Simulation summary

Formula	Space group	System	lab value	Functional	Result
Nb3Mo13	R-3m	spin-orbit: if heavy	-	phonons alone in r²SCAN, at 300 K	resistivity due to phonon scattering at 300 K, calculated with the r2SCAN functional and any correction for spin-orbit interaction 5.88 μΩ cm; r2SCAN electron mean free path at 300 K, including any spin-orbit correction 15.8 nm
MgZn2S3	#36	-	-	ensemble Monte Carlo (on r²SCAN's valleys corrected by HSE06)	electron velocity roll-off from the peak field E_p to 2E_p 39 %; peak electron drift velocity 1.82 10⁷ cm/s; field E at which electron v_d reaches 90% of v_max 75 kV/cm; electron mobility parallel to the electric field (Monte Carlo) 380 cm²/Vs; electric field at peak electron drift velocity 97 kV/cm; ensemble-averaged electron energy at a field strength of 100 kV/cm 0.355 eV
Fe13Ge2 (012) surface	#2	-	-	r²SCAN	specific surface energy 2.20 J m⁻²
Mo3B4	#71	-	-	phonons alone in r²SCAN, at 300 K	electron MFP at 300 K from r²SCAN 3.8 nm
NbVC2	#166	-	-	r²SCAN	ΔE_f -0.54 eV/atom
GeSiTe3	#162	-	-	r²SCAN+D4	B_0 28 GPa
orthorhombic zinc germanium dinitride	-	-	band gap 3.3 eV (orthorhombic, direct)	HSE06	calculated band gap 3.28 eV
In3AsSe2S	Cm	carriers: holes	-	HSE06	m_h* in the lightest direction (HSE06) 0.23 m0; maximum effective mass of holes over all directions with the HSE06 hybrid functional 9.32 m0; assured DOS mass m_d* for holes from HSE06 1.32 m0; hole Fermi surface complexity factor (HSE06) 5.2; assured hole Fermi surface complexity factor (HSE06) 4.1; min[E_VB1(k) − E_VB2(k)] for the top two valence bands near the VBM (HSE06) 0.28 eV